{"formula": "NbMoC", "sg": "Fdd2", "xc": "r²SCAN", "CIELAB lightness L*": 78, "redness (a*)": 1, "color parameter b*": 1, "CIELAB chroma C*": 1}
{"formula": "Zr2TiIn", "sg": "C2/m", "xc": "r2SCAN+SOC", "magnetocrystalline anisotropy energy per unit volume [MJ/m³]": 0.13, "MCA energy [meV per magnetic atom]": 0.070}